Formula & Space group & System & Theory & Workfunction [eV] \\
\hline
Co2Cu5 & Immm & (100) surface, 4.9 Å film & MS0 & 4.3 \\
Ti5Sb & Cmmm & (100) facet, 12.0 Å film & DFT-PBEsol & 4.0 \\
Hf2TiC2 & C2/m & (001) facet, 5.9 Å film & DFT-HSE06 & 2.8 \\
TiRuPtAl & P4mm & (110) facet, 4.4 Å film & DFT-PBEsol & 4.7 \\